1. hydroxylated (0001) surface of α-Al2O3 at a bridging OH coverage of 15.3 nm⁻², band of the bend of OH bonded to two Al (mixed with the rock of CH3 bonded to Si; the lower in wavenumber of 2 such; 3 modes per cell) at the reacting site before the step O-SiMe3* + ZnEt2 → O-ZnEt* + SiMe3Et (earlier: SiMe3(NMe2) binds at O-H and loses NMe2 as HNMe2), cell area 1.4 nm²: r²SCAN+rVV10 (remark: such values missed their lab check in r2SCAN+rVV10) harmonic wavenumber (intensity-weighted mean) 829 cm-1